compound  symmetry  method  mean distance between the cesium site and the 3 closest atoms [Å]
monoclinic CsSnH  #11  hybrid DFT (HSE06)  3.011